Calculated properties

AgZrO(AsO4) (space group C2/c) by r2SCAN shifted to the HSE06 gap => lowest photon energy with direct absorption coefficient α_dir ≥ 1 μm⁻¹ 4.52 eV, calculated absorption edge offset above Eg 0.67 eV, lowest photon energy with direct absorption coefficient α_dir ≥ 10 μm⁻¹ 5.32 eV, α at 589 nm (direct transitions only) 0.00 per μm, ideal solar conversion efficiency of a 0.5 micron thick PV cell without phonon-assisted absorption 0.0 %
Pd8Ga2P (space group P4/mmm) by r2SCAN meta-GGA => shortest Pd–P distance 2.41 angstrom, shortest Pd–Ga distance 2.74 angstrom